Simulation summary

- CaHfRuO$_{6}$ (No. 163): DFT-HSE06 calculated band gap 0.43 eV
- Mn2RhGe (F-43m): DFT-r2SCAN calculated band gap 0.00 eV